First-principles data

| Compound | Space group | Case | Theory | Remark | Result |
|---|---|---|---|---|---|
| orthorhombic Ti₂CN | Pmmn | - | GGA-PBE | - | density of electronic states g(E) within roughly 0.2 eV on either side of the Fermi level 0.291 states/eV per atom |
| cubic Pt₂BeSi | Fm3̄m | on the lattice of Pt2BeGa | GGA-PBEsol | - | density of electronic states g(E) within roughly 0.2 eV on either side of the Fermi level 0.456 states/eV per atom; avg. Fermi velocity vF 7.202 10⁵ m/s |
| tetragonal LuIn₂Ga | P4/mmm | +0.8% uniaxial strain along [100] | WC | - | density of electronic states g(E) within roughly 0.2 eV on either side of the Fermi level 0.397 states/eV per atom; avg. Fermi velocity vF 7.457 10⁵ m/s |
| tetragonal TiTaRu₂ | P4/mmm | -0.5% biaxial strain in the (001) plane | r²SCAN | doubtful: the average over energy may be far from the value at the Fermi level itself, and can even change the other way | density of electronic states g(E) within roughly 0.2 eV on either side of the Fermi level 0.726 states/eV per atom |